formula	case	functional	remark	result
amorphous In-Ga mixed oxide with a molar In-to-Ga ratio of 1:1	Ga atom (bonded to 5 O; 3.24 Å from the defect) at an O vacancy holding one H (charge -1; as H on metal; the missing O was bonded to 3 In; nearest metals In at 1.7 Å, In at 1.9 Å, In at 2.4 Å, Ga at 3.4 Å and In at 3.4 Å)	r2SCAN	not checked against measurements; a learned potential made the glass; metals trap two of the electrons, and in HSE06 such forms are almost never as stable as charge +1; without the cell's charged background, about 0.2 eV higher per unit of positive charge; with the core hole its sign may differ	initial-state Ga 1s core-level binding energy shift relative to the Ga average in the defect-free film -0.22 eV; Ga 1s BE shift (initial state only, same atom, defective minus pristine) 0.09 eV
Si(100)-(2×1) with the dangling bond of every dimer atom saturated by one H	C atom (in C2HF3O2; bonded to 2 O and C, and to Si of the surface) of reacted CF3COOH (inserted into a surface Si-Si bond), adsorption density 0.85 nm⁻²	r²SCAN ΔSCF on r²SCAN+rVV10 geometries	not checked against measurements; other products may be lower	C 1s CLS vs. the C site with 2 O and one C as bonded neighbors in gas-phase CF3COOH -3.88 eV; C 1s BE shift due to initial-state effects (ref. C bound to 2 O and C in CF3COOH vapour) -0.90 eV; relaxation contribution to the C 1s chemical shift, referenced to carbon bonded to 2 O and one C in the free CF3COOH molecule -2.98 eV